DFT results

With LDA on rescaled PBEsol geometries, we obtain for the Co (10-10) surface in P6_3/mmc, no. 194 (terrace terminated by a closely spaced double layer, without reconstruction) (remark: not checked against measurements) a work function of 5.12 eV. In the lab, Co (phase not stated) shows a work function of 5 eV (typical literature value).